DFT results

r2SCAN+U+rVV10 predicts that KNi2CrF8 in C2/m (remark: the magnetic order is undecided) has a net spin moment of 0.08 μ_B/atom.